First-principles data

rhombohedral strontium cobaltite (space group R-3m) was studied in r2SCAN+U, where its interband ε2 (0.5 eV) equals 4.6, its interband ε2 (0.75 eV) equals 7.7, its interband ε2 (1 eV) equals 14, its interband ε2 (1.25 eV) equals 22, its interband ε2 (1.5 eV) equals 15 and its interband ε2 (2 eV) equals 8.8.
orthorhombic intermetallic ScIrPtZn (space group Pmmm) was studied in r2SCAN, where its interband ε2 (0.5 eV) equals 19, its interband ε2 (0.75 eV) equals 20, its interband ε2 (1 eV) equals 33, its interband ε2 (1.25 eV) equals 49, its interband ε2 (1.5 eV) equals 42 and its interband ε2 (2 eV) equals 26.
hexagonal yttrium nickel arsenide YNiAs (space group P-6m2) was studied in r2SCAN, where its interband ε2 (0.5 eV) equals 26, its interband ε2 (0.75 eV) equals 2.1, its interband ε2 (1 eV) equals 10, its interband ε2 (1.25 eV) equals 16, its interband ε2 (1.5 eV) equals 16 and its interband ε2 (2 eV) equals 12.
Within r2SCAN, tetragonal barium zinc aluminum germanide Ba2Zn3AlGe4 (space group P-4m2) is found to have an interband ε2 (0.5 eV) of 19, an interband ε2 (0.75 eV) of 15, an interband ε2 (1 eV) of 14, an interband ε2 (1.25 eV) of 14, an interband ε2 (1.5 eV) of 15 and an interband ε2 (2 eV) of 21.